Within optB88-vdW//rev-vdW-DF2, eta-Mo$_4$O$_{11}$ (remark: not checked against measurements; has imaginary modes; its phonons are doubtful) is found to have a ΔG$_f$(200 °C) from Mo(s) and O$_2$(g, 1 bar), harmonic approximation of -1.854 eV/atom, a ΔG$_f$(300 °C) from Mo(s) and O$_2$(g, 1 bar), harmonic approximation of -1.790 eV/atom and a ΔG$_f$(400 °C) from Mo(s) and O$_2$(g, 1 bar), harmonic approximation of -1.726 eV/atom. Ti4O7 (P-1) was studied in RPBE//rev-vdW-DF2 (remark: not checked against measurements; open d shells are described poorly without a U), where its ΔG$_f$(200 °C) from Ti(s) and O$_2$(g, 1 bar), harmonic approximation equals -2.484 eV/atom, its ΔG$_f$(300 °C) from Ti(s) and O$_2$(g, 1 bar), harmonic approximation equals -2.425 eV/atom and its ΔG$_f$(400 °C) from Ti(s) and O$_2$(g, 1 bar), harmonic approximation equals -2.367 eV/atom. orthorhombic WO2 (Pnma) was studied in rev-vdW-DF2 (remark: not checked against measurements), where its ΔG$_f$(200 °C) from W(s) and O$_2$(g, 1 bar), harmonic approximation equals -1.759 eV/atom, its ΔG$_f$(300 °C) from W(s) and O$_2$(g, 1 bar), harmonic approximation equals -1.696 eV/atom and its ΔG$_f$(400 °C) from W(s) and O$_2$(g, 1 bar), harmonic approximation equals -1.633 eV/atom. Within optB88-vdW//rev-vdW-DF2, W$_{17}$O$_{47}$ (P2/m) (remark: not checked against measurements; its phonons are doubtful; open d shells are described poorly without a U) is found to have a ΔG$_f$(200 °C) from W(s) and O$_2$(g, 1 bar), harmonic approximation of -2.042 eV/atom, a ΔG$_f$(300 °C) from W(s) and O$_2$(g, 1 bar), harmonic approximation of -1.976 eV/atom and a ΔG$_f$(400 °C) from W(s) and O$_2$(g, 1 bar), harmonic approximation of -1.910 eV/atom. Within RPBE//rev-vdW-DF2, MoCl$_4$ (P$\bar{3}$1m) (remark: not checked against measurements; has imaginary modes; open d shells are described poorly without a U) is found to have a ΔG$_f$(200 °C) from Mo(s) and Cl$_2$(g, 1 bar), harmonic approximation of -0.386 eV/atom, a ΔG$_f$(300 °C) from Mo(s) and Cl$_2$(g, 1 bar), harmonic approximation of -0.322 eV/atom and a ΔG$_f$(400 °C) from Mo(s) and Cl$_2$(g, 1 bar), harmonic approximation of -0.259 eV/atom. Within r²SCAN+rVV10//rev-vdW-DF2, MnP-type CoP (remark: not checked against measurements) is found to have a free energy of formation from the elements (solid Co + black phosphorus) at 200 °C, harmonic approximation of -0.524 eV/atom, a free energy of formation from the elements (solid Co + black phosphorus) at 300 °C, harmonic approximation of -0.520 eV/atom and a free energy of formation from the elements (solid Co + black phosphorus) at 400 °C, harmonic approximation of -0.517 eV/atom. Ir2Si (Pnma) was studied in RPBE//rev-vdW-DF2 (remark: not checked against measurements), where its temperature-dependent free energy of formation evaluated at 200 °C in the harmonic approximation equals -0.459 eV/atom, its temperature-dependent free energy of formation evaluated at 300 °C in the harmonic approximation equals -0.460 eV/atom and its temperature-dependent free energy of formation evaluated at 400 °C in the harmonic approximation equals -0.461 eV/atom. Within optB88-vdW//rev-vdW-DF2, MoB (I41/amd) (remark: not checked against measurements) is found to have a temperature-dependent free energy of formation evaluated at 200 °C in the harmonic approximation of -0.460 eV/atom, a temperature-dependent free energy of formation evaluated at 300 °C in the harmonic approximation of -0.460 eV/atom and a temperature-dependent free energy of formation evaluated at 400 °C in the harmonic approximation of -0.461 eV/atom. Zr$_3$Si (P4$_2$/n) was studied in optB88-vdW//rev-vdW-DF2 (remark: not checked against measurements), where its temperature-dependent free energy of formation evaluated at 200 °C in the harmonic approximation equals -0.530 eV/atom, its temperature-dependent free energy of formation evaluated at 300 °C in the harmonic approximation equals -0.528 eV/atom and its temperature-dependent free energy of formation evaluated at 400 °C in the harmonic approximation equals -0.525 eV/atom. Within rev-vdW-DF2, Pd9Si2 (Pnma) (remark: not checked against measurements; counts from a falsely ferromagnetic state of an element) is found to have a temperature-dependent free energy of formation evaluated at 200 °C in the harmonic approximation of -0.445 eV/atom, a temperature-dependent free energy of formation evaluated at 300 °C in the harmonic approximation of -0.448 eV/atom and a temperature-dependent free energy of formation evaluated at 400 °C in the harmonic approximation of -0.450 eV/atom. Within r²SCAN+rVV10//rev-vdW-DF2, Ti$_6$O (P$\bar{3}$1c) (remark: not checked against measurements) is found to have a ΔG$_f$(200 °C) from Ti(s) and O$_2$(g, 1 bar), harmonic approximation of -0.838 eV/atom, a ΔG$_f$(300 °C) from Ti(s) and O$_2$(g, 1 bar), harmonic approximation of -0.821 eV/atom and a ΔG$_f$(400 °C) from Ti(s) and O$_2$(g, 1 bar), harmonic approximation of -0.805 eV/atom. Within r²SCAN+rVV10//rev-vdW-DF2, η2-CuAl (C2/m) (remark: not checked against measurements) is found to have a temperature-dependent free energy of formation evaluated at 200 °C in the harmonic approximation of -0.229 eV/atom, a temperature-dependent free energy of formation evaluated at 300 °C in the harmonic approximation of -0.228 eV/atom and a temperature-dependent free energy of formation evaluated at 400 °C in the harmonic approximation of -0.226 eV/atom.